First-principles data

crystal & symmetry & case & theory & volume per atom [A^3/atom] \\
\hline
Ba3In2As3P & C2 & at a pressure of 2 GPa & HISS & 30.3 \\